Simulation summary

compound & space group & system & functional & QP band gap E$_{g}$ (G0W0/HSE06, with SOC) [eV] & conduction band edge spin splitting (HSE06+G0W0 with SOC) [eV] & E(lowest empty d) − E$_{CBM}$ (G₀W₀/HSE06 + SOC) [eV] \\
\hline
pyrophanite (MnTiO$_{3}$) & R-3, no. 148 & start: HSE06 & spin-polarised G0W0@HSE06 (with r2SCAN+U's spin-orbit coupling added) & 4.21 & 0.00 & 0.00 \\
Magnéli phase V$_{4}$O$_{7}$ & - & start: HSE06 & spin-polarised G0W0@HSE06 (with PBEsol+U's spin-orbit coupling added) & 1.02 & 0.51 & 0.00 \\